* YbNdS₃ [Cmcm, No. 63], 600 K: DFT-r2SCAN median speed (heat carriers along the worst direction) 1.2 km/s, median lifetime (heat carriers along the worst direction) 3.2 ps
* CuPbP₂O₇ [P2₁/c, No. 14], 300 K: DFT-r2SCAN median speed (heat carriers along the best direction) 1.3 km/s, median lifetime (heat carriers along the best direction) 4.6 ps
* Rb2PtC2 [P-3m1], at 300 K: DFT-r2SCAN median speed (heat carriers along the best direction) 6.3 km/s, median lifetime (heat carriers along the best direction) 2.6 ps
* Y₂Cl₃ [C2/m, No. 12], 300 K: r2SCAN+rVV10 median speed (heat carriers along the worst direction) 1.5 km/s, median lifetime (heat carriers along the worst direction) 15 ps
* IrPtCaO₆ [P3̄1c, No. 163], 600 K: DFT-r2SCAN median speed (heat carriers along the best direction) 2.1 km/s, median lifetime (heat carriers along the best direction) 6.4 ps
* 3R-MoS₂, 300 K: r2SCAN+rVV10 median speed (heat carriers along the worst direction) 1.3 km/s, median lifetime (heat carriers along the worst direction) 60 ps
* LaMoO4 [Cmcm], at 300 K: r2SCAN+U median speed (heat carriers along the worst direction) 1.8 km/s, median lifetime (heat carriers along the worst direction) 14 ps
* WLa₃O₆Cl₃ [P6₃/m, No. 176], 600 K: DFT-r2SCAN median speed (heat carriers along the worst direction) 1.9 km/s, median lifetime (heat carriers along the worst direction) 5.7 ps